DFT results

| compound | space group | system | method | remark | result |
|---|---|---|---|---|---|
| Ga3Ir3Li2MgNi3 | Imm2 | - | DFT (PBEsol) | - | electronic DOS in a window of about ±0.4 eV centered on the Fermi energy 0.308 states/eV per atom; Voigt–Reuss–Hill shear modulus 77.09 GPa; VRH Young's modulus 201.1 GPa; maximum zone-centre vibrational frequency of the computational cell 473.7 cm^-1; enthalpy of mixing ΔH_mix from the F-43m end members MgIrNiGa and LiIrNiGa -6.512 meV atom⁻¹; Voigt-Reuss-Hill Poisson ratio ν_VRH 0.304 |
| HfTiMoPd | P4mm | - | DFT (r2SCAN) | - | heat of formation -0.44 eV atom⁻¹ |
| Hg3MgSe7Zn3 | P1 | - | PET-OMat-S (machine-learned potential) | - | Voigt–Reuss–Hill shear modulus 19.16 GPa; VRH Young's modulus 50.65 GPa; maximum zone-centre vibrational frequency of the computational cell 271.7 cm^-1; enthalpy of mixing ΔH_mix from the R3 end members Hg3Zn4Se7 and Hg3Mg4Se7 1.737 meV atom⁻¹; Voigt-Reuss-Hill Poisson ratio ν_VRH 0.321; longitudinal acoustic velocity (polycrystalline average) 3.468 km/s |
| AlLa3Y2 | P4/mmm | - | vdW-DF-cx | - | electronic DOS in a window of about ±0.2 eV centered on the Fermi energy 1.317 states/eV per atom |
| CuNbRh2 | P4/mmm | - | DFT (r2SCAN) | - | electronic DOS in a window of about ±0.2 eV centered on the Fermi energy 0.233 states/eV per atom; ⟨vF⟩ 5.133 10⁵ m/s; direction-averaged ωp 3.768 eV; free-carrier plasma energy in the ab plane 3.896 eV; Drude plasma energy ħω_p along the c axis 3.498 eV; directionally averaged resistivity–mean free path product 22.47 10⁻¹⁶ Ω m² |
| Al2NbTi | Pmn21 | - | hybrid DFT (HSE06) | - | atomic volume 16.2 Å^3/atom |
| Hg2Mg2SSeTe2 | Cmm2 | - | revTPSS | - | electron effective mass 0.09 m₀ |
| Hg3ZnSeTe3 | Pmm2 | - | r2SCAN+D4 | - | atomic volume 31.8 Å^3/atom |
| Cs2N2S | R-3m | - | DFT (PBEsol) | - | bulk elastic modulus 17 GPa |
| C4TiW3 | Amm2 | - | DFT (r2SCAN) | - | resistivity ρ at 300 K 62.9 μΩ cm |
| AuGa4InY | P4/mmm | - | MS1 | doubtful: it includes the strain energy of another functional's geometry | heat of formation -0.42 eV atom⁻¹ |
| NiV5 | Cmmm | - | DFT (PBEsol) | - | bulk elastic modulus 206 GPa |
| Cs2F6Ni | Fm-3m | - | TPSS | - | atomic volume 20.5 Å^3/atom |
| PtTa5 | C2/m | (100) in-plane biaxial strain of -0.75% | SevenNet-0 (machine-learned potential) | - | atomic volume 17.8 Å^3/atom |
| Ag2Bi2LaSr | P-3m1 | - | optPBE-vdW | - | electronic DOS in a window of about ±0.2 eV centered on the Fermi energy 0.432 states/eV per atom |
| KLi2RbTe4Zr | P2 | - | DFT (r2SCAN) | - | atomic volume 35.8 Å^3/atom |